According to DD-PBE0, interstitial hydrogen in amorphous indium tungsten oxide (In:W = 5:1) (165-atom sample no. 2, Fermi level at the conduction band minimum, against ½H2) (remark: a learned potential made the glass; not checked against measurements; includes a lasting rearrangement of the glass) has an energy of formation at the most favourable site as a hydroxyl group with two neighbouring trapped electrons (charge -1) of -0.71 eV.
At the HSE06 level, amorphous In2O3 with an O vacancy (180-atom sample no. 3, Fermi level at the conduction band minimum, against ½O2) (remark: a learned potential made the glass; not checked against measurements) shows a formation energy at the most stable site in charge state +2 of 1.22 eV.
According to DD-PBE0, interstitial hydrogen in amorphous indium hafnium oxide (In:Hf = 5:1) (155-atom sample no. 1, Fermi level at the conduction band minimum, against ½H2) (remark: a learned potential made the glass; not checked against measurements) has a formation energy at the most stable site in charge state +1 of -0.85 eV, a formation energy E_f at the most favorable site for charge -1, with the -1 state restricted to the hydride of 0.71 eV and an energy of formation at the most favourable site as a hydroxyl group with two neighbouring trapped electrons (charge -1) of -0.10 eV.
At the HSE06 (relaxed in HSE06) level, H at an interstitial site of a-InGaSnZnO (In:Ga:Sn:Zn = 2:1:1:2) (145-atom sample no. 5, Fermi level at the conduction band minimum, against ½H2) (remark: a learned potential made the glass; not checked against measurements) shows a formation energy at the most stable site in charge state +1 of -1.33 eV, a formation energy E_f at the most favorable site for charge -1, with the -1 state restricted to the hydride of 0.84 eV and an energy of formation at the most favourable site as a hydroxyl group with two neighbouring trapped electrons (charge -1) of -0.26 eV.